Computed values

SiSn (space group Fm-3m) was studied in LDA, where its formation energy per atom equals 0.27 eV/atom.